First-principles data

* sodium iridium telluride (NaIrTe₂) (P3̄m1): RPA@r²SCAN formation energy -0.6 eV per atom
* SiP (R-3m), +2% biaxial strain in the (0001) plane, other dimensions held: r²SCAN+D3(BJ) mean distance to the nearest neighbour 2.280 Å, shortest distance from P to its first shell of neighbours 2.280 Å, longest distance from P to its first shell of neighbours 2.280 Å
* Ti2Pt2NiCuAl2 (P-4m2), -2% uniaxial strain along [001]: HSEsol density of states within about 0.2 eV of the Fermi level 0.379 states/eV per atom, energy relative to the unstrained cell 0.830 meV/atom, uniaxial stress, positive in tension -0.601 GPa
* Y6AlGaN2 (Fm-3m): HSE06 density of states within about 0.4 eV of the Fermi level 0.338 states/eV per atom